amorphous InGaZnO4 (cooled at 3 K/ps), O atom (bonded to 2 In and 1 Zn; 3.73 Å from the defect) at interstitial H (charge -1; as a hydroxyl; nearest metals Ga at 2.4 Å, In at 2.5 Å, Zn at 2.6 Å, In at 2.6 Å and Ga at 3.5 Å) / r2SCAN (remark: such values missed their lab check; a learned potential made the glass; metals trap two of the electrons, and in HSE06 such forms are almost never as stable as charge +1; includes a lasting rearrangement of the glass) / oxygen-17 quadrupolar coupling C_Q 4.97 MHz / EFG tensor asymmetry 0.41